Within OFR2, CoCu8Ni3 in P-3m1 (remark: doubtful: it includes the strain energy of another functional's geometry) is found to have a ΔH_mix relative to NiCu2 (P-3m1) and CoCu2 (P-3m1) of 10.06 meV per atom.
Within OFR2, CoCu4Ni in P2/m (remark: doubtful: it includes the strain energy of another functional's geometry) is found to have a ΔH_mix relative to NiCu2 (P-3m1) and CoCu2 (P-3m1) of 9.548 meV per atom.